DFT results

When Ba<sub>2</sub>ZrTiO<sub>6</sub> (space group No. 225) (-1.5% uniaxial strain along [110], other dimensions held) is calculated with AM05, the m<sub>e</sub>* is 0.55 mₑ.

When Y<sub>5</sub>GaN<sub>6</sub> (space group No. 187) is calculated with AM05, the m<sub>e</sub>* is 0.36 mₑ.

When Ge<sub>2</sub>SnSiO<sub>8</sub> (space group No. 47) is calculated with PBEsol, the m<sub>e</sub>* is 0.24 mₑ.

We ran PBE+D3(BJ) on CuGaAsCl (space group No. 24) (at 2 GPa) and found that its m<sub>e</sub>* is 0.09 mₑ.

When WSeS (space group P-6m2) is calculated with GFN1-xTB (tight binding), the m<sub>e</sub>* is 0.82 mₑ.

When YScIn<sub>2</sub>N<sub>4</sub> (space group No. 8) is calculated with PBEsol, the m<sub>e</sub>* is 0.15 mₑ.

We ran LDA on GeSi<sub>2</sub>N<sub>4</sub> (space group No. 160) and found that its m<sub>e</sub>* is 0.37 mₑ.

When Ti<sub>2</sub>N<sub>2</sub>O (space group No. 36) (+1.5% biaxial strain in the (010) plane) is calculated with PBE, the m<sub>e</sub>* is 1.01 mₑ.